Calculated properties

## ordered Mg0.5Cd0.5Sc [Fm-3m, #225], fixed MgSc2In cell
PBEsol results
calculated band gap: 0.00 eV

## Sn2PtS3Se3 [P3m1, #156], +2.4% axial strain along [0001] at fixed cross-section
HISS results
calculated band gap: 1.20 eV

## MgCd5S2Te4 [P3m1, #156]
B1WC results
calculated band gap: 1.06 eV

## half-Heusler LiZnAs [F-43m, #216], +2% axial strain along [110] at fixed cross-section
WC results
calculated band gap: 0.47 eV
measured: unstrained LiZnAs (F-43m): band gap 1.51 eV

## Ti2VW [Fm-3m, #225]
PBEsol+DMFT results
calculated band gap: 0.00 eV

## ordered Cd0.4Zn0.6S0.8Se0.2 [I-4m2, #119]
HSE06 results
calculated band gap: 2.28 eV

## BaCa2ZnO4 [Cmmm, #65]
HSE06 results
calculated band gap: 3.62 eV

## Ca2Al4Se3S5 [P1]
HSE06 results
calculated band gap: 4.47 eV

## Mg2CdZnO4 [Pmmm]
HSE06 results
calculated band gap: 2.27 eV

## V4Cr [R-3m, #166], shear strain of +2.25% between the [11-20] and [0001] directions
HSE06 results
calculated band gap: 0.00 eV

## Li2TiF6 [P-31m, #162]
GW (G0W0 from HSE06) results
calculated band gap: 9.50 eV

## Al2O3 [Cmc21, #36]
HSE06 results
calculated band gap: 6.00 eV
measured: Al2O3 (phase not stated): band gap 8.7 eV

## CaAgZnSi2 [I-4m2]
HISS results
calculated band gap: 0.00 eV

## MgIn2SnO6 [R3, #146], under uniaxial strain of -0.5% in the [1-100] direction
SCAN0 results
calculated band gap: 4.54 eV

## Ga2SbBi [P-4m2, #115]
r2SCAN results
calculated band gap: 0.00 eV

## Li3YAs2 [P-3m1, #164]
optB88-vdW results
calculated band gap: 0.22 eV

## Cd2ZnSe2Te [P3m1, #156]
WC results
calculated band gap: 0.40 eV

## BiVO4 [C2, #5]
HSE06 results
calculated band gap: 4.27 eV

## SrBi2O4 [C2/m, #12]
HSE06+D3(BJ) results
calculated band gap: 3.72 eV

## In2Ge2ScGaSe6 [C2]
PBEsol results
calculated band gap: 0.00 eV

## ordered Ta0.5Nb1.5Rh2In [Amm2, #38]
r2SCAN+rVV10 results
calculated band gap: 0.00 eV

## Na2SiSeO6 [R3, #146], (11-20) plane strained biaxially by +1.5%
r2SCAN0 results
calculated band gap: 6.43 eV

## RbScGeBr3Cl3 [P1, #1]
HSE06 results
calculated band gap: 4.09 eV

## HfTiMoNi [P4mm, #99]
TM results
calculated band gap: 0.00 eV